Computed values

tetragonal AlGaN2 (P4/mmm) was studied in r2SCAN, where its mixing enthalpy with respect to Fm-3m AlN and Fm-3m GaN equals 41.08 meV atom⁻¹.